Computed values

tetragonal copper aluminum disulfide (110) covered by cubic beryllium selenide (110) | r2SCAN+rVV10 | work of separation per unit interface area: 1.43 J m-2 | shortest interfacial contact distance: 2.07 Å | interface dipole: -0.08 eV